DFT results

Within MS-B86bl, a Ge-on-Si substitution (6-fold site) in BaAu₆Si₈ (No. 148) (substituted fraction x = 1/16) (remark: doubtful: it includes the strain energy of another functional's geometry) is found to have a substitution energy of 0.1 eV.

A neutral Ti-on-Mn antisite defect in TiMo₂Mn (No. 216) (32-atom host supercell) was studied in r2SCAN meta-GGA, where its mean outward shift of the defect site's first shell of neighbours equals 0.060 Å and its largest shift of a host atom equals 0.074 Å.